First-principles data

the (111) TiSn2O4 surface in P4_2/mbc, no. 135 (O-terminated, with O (out of SnO), Sn (out of SnO) and Sn beneath, from the bulk band edges) was studied in HSE06, where its ionization potential (IP) equals 5.23 eV.

Within r2SCAN, the (20-1) Ga4TiO8 surface in C2/m, no. 12 (O-terminated, with Ga beneath, from the bulk band edges) is found to have an ionization potential (IP) of 9.01 eV.

The (310) surface of AgC6F5 in Cmcm (ending in F (out of C2F2) over F (out of C2F2), C, CF (out of C2F), F, C (out of C2F), F, C2F (out of C2F2), C, 2 Ag, C, C2F (out of C2F2) and C, from the bulk band edges) was studied in HSE06, where its ionization potential (IP) equals 7.17 eV.

Within r2SCAN+rVV10, the (001) C12H12HoNaO12 surface in C222_1, no. 20 (O-terminated, with O and O beneath, from the bulk band edges) (remark: 4f levels left out) is found to have an ionization potential (IP) of 7.24 eV.

Within r2SCAN+U, the (110) K2PbNi(NO2)6 surface in Fm-3, no. 202 (O-terminated, with 2 O, 2 N, O and 2 O beneath, from the bulk band edges) is found to have an ionization potential (IP) of 6.82 eV.

Within HSE06, the (110) surface of Bi2(SeO3)2(SeO4) in C2/c (ending in half a plane of O over O and Se, from the bulk band edges) is found to have an ionization potential (IP) of 7.92 eV.

Within r2SCAN+rVV10, the (011) MnPS3 surface in C2/m, no. 12 (terminated by half a layer of S, with half a layer of S, MnP, half a layer of S and 2 S beneath, from the bulk band edges) is found to have an ionization potential (IP) of 5.89 eV.

the (10-14) RhBO3 surface in R-3c, no. 167 (O-terminated, with RhBO beneath, from the bulk band edges) was studied in HSE06, where its ionization potential (IP) equals 7.57 eV.

Within r2SCAN, the (100) Ba3CaSb2O9 surface in C2/c, no. 15 (terminated by half a layer of O, with half a layer of O and O beneath, from the bulk band edges) is found to have an ionization potential (IP) of 6.22 eV.

the (0001) Ba2InRuO6 surface in P-3m1, no. 164 (terminated by half a layer of In, with 3 O beneath, from the bulk band edges) was studied in r2SCAN, where its ionization potential (IP) equals 4.75 eV.

Within HSE06, the (101) surface of SrCaO2 in I41/amd (ending in SrO over CaO, from the bulk band edges) is found to have an ionization potential (IP) of 4.21 eV.

the (001) Ba2CaPd3O6 surface in Fmmm, no. 69 (terminated by half a layer of Ba, with 2 O beneath, from the bulk band edges) was studied in r2SCAN, where its ionization potential (IP) equals 2.33 eV.